## (111) surface of silicon with every outermost atom terminated by a single hydrogen atom, etch step (*Si)GeH2F + HCl(g) → *SiH + GeH2ClF(g) (HCl breaking the last Ge-Si back bond), 1.15 nm² cell
transition-state theory on HSE06-D3(BJ)//r2SCAN+rVV10 with a CCSD(T) cluster correction results
remark: r2SCAN+rVV10 missed its lab check on barriers
log10 of the reaction rate per free site in s⁻¹ from the gas phase at 1 Torr and 25 °C: -23.9
log10 of the reaction rate per free site in s⁻¹ from the gas phase at 1 Torr and 250 °C: -12.7
log10 of the reaction rate per free site in s⁻¹ from the gas phase at 1 Torr and 600 °C: -6.6
common logarithm of the rate coefficient in s⁻¹ for crossing the barrier from the adsorbed state at 25 °C: -18.6
common logarithm of the rate coefficient in s⁻¹ for crossing the barrier from the adsorbed state at 250 °C: -5.6
common logarithm of the rate coefficient in s⁻¹ for crossing the barrier from the adsorbed state at 600 °C: 1.3

## α-quartz SiO₂(0001) slab terminated with 9.7 fluorine atoms per nm², etch step (*O)SiF3 + HF(g) → *OH + SiF4(g) (HF breaking the last Si-O back bond; once the site has reacted with 1 HF), 1.44 nm² cell
transition-state theory on RPBE//r2SCAN+rVV10 results
remark: r2SCAN+rVV10 missed its lab check on barriers
log10 of the reaction rate per free site in s⁻¹ from the gas phase at 1 Torr and 25 °C: -19.7
log10 of the reaction rate per free site in s⁻¹ from the gas phase at 1 Torr and 250 °C: -10.4
log10 of the reaction rate per free site in s⁻¹ from the gas phase at 1 Torr and 600 °C: -5.5